DFT results

Compound & Symmetry & Case & Method & Calculated E$_{gap}$ [eV] \\
\hline
monoclinic intermetallic Pd$_2$Pt$_8$Ag & C2/m, No. 12 & - & r2SCAN meta-GGA & 0.00 \\
hexagonal intermetallic LaAu$_2$In & P6$_3$/mmc, No. 194 & (10$\bar{1}$0) face, 12.5 Å thin film & HSE06 hybrid DFT & 0.00 \\